Task: estimate the r2SCAN shifted to the HSE06 gap result for NaCaF3 in Pnma, #62.
Answer: n(0) 1.39, electronic contribution to the dielectric constant 1.93, 589 nm refractive index 1.40, birefringence in the long-wavelength limit 0.006, optical birefringence at 589 nm 0.006 and Abbe number V_d 97

Q: What does DFT (r2SCAN) give for Mn4FeNi15 in P4/mmm, #123?
A: The magnetic moment on the iron atom is 3.16 μ_B.

Q: What does r2SCAN+U give for copper(I) dichromate in C2/c, #15?
A: The Bader volume averaged over Cu sites is 10.8 Å3, the Bader volume averaged over Cr sites is 7.6 Å3 and the Bader volume averaged over O sites is 15.0 Å3.

Q: What does DFT (r2SCAN) give for La3Rh4In4 in Immm, #71 (remark: elastically unstable)?
A: The stiffness coefficient c11 is 117 GPa, the stiffness coefficient c12 is 90.9 GPa, the stiffness coefficient c13 is 78.5 GPa, the stiffness coefficient c22 is 126 GPa, the stiffness coefficient c23 is 66.5 GPa and the stiffness coefficient c33 is 135 GPa.

Q: What does DFT (r2SCAN) give for K4Pa3NpN8 in R-3m, #166?
A: The in-plane (ab) hole effective mass is 5.5 m₀ and the hole effective mass along [001] is 26 m₀.

Q: What does DFT (r2SCAN) give for LiGa2NbO6 in C2/c, #15?
A: The absolute value of the nuclear quadrupole coupling constant of gallium is 12.7 MHz, the position of the highest-frequency peak in the gallium NQR spectrum is 6.36 MHz, the V_zz at the Nb nucleus is -13.6 ×10²¹ V/m², the η_Q(Nb) is 0.22, the absolute value of the nuclear quadrupole coupling constant of niobium is 105 MHz and the position of the highest-frequency peak in the niobium NQR spectrum is 17.5 MHz.

Q: What does r2SCAN+rVV10 give for SnN2I2 in C2/m, #12?
A: The a-axis hole mass m_h,a is 1.1 m₀, the effective mass of holes in the b direction is 1.2 m₀ and the hole effective mass along [001] is 33 m₀.

Q: What does DFT (r2SCAN) give for BaRh2Sn2 in Fddd?
A: The E_form is -0.64 eV per atom.